Calculated properties

When Ru3Ni in Cmc2_1, orthorhombic is calculated with PBE, the electronic density of states near the Fermi level (within about 0.2 eV) is 1.090 states/eV per atom.

We ran BLYP on PdNi3GeSi3 in Pm, monoclinic and found that its electronic density of states near the Fermi level (within about 0.2 eV) is 0.335 states/eV per atom.

When HfTi3Si4 in Pm, monoclinic (under biaxial strain of +1.5% in the (001) plane) is calculated with PBEsol, the electronic density of states near the Fermi level (within about 0.2 eV) is 0.299 states/eV per atom, the E_strained − E_unstrained is 5.760 meV per atom and the average of the two in-plane principal stresses (tension taken as positive) is 4.200 GPa.

When Rh3Al4 in Cm, monoclinic is calculated with WC, the electronic density of states near the Fermi level (within about 0.2 eV) is 0.373 states/eV per atom.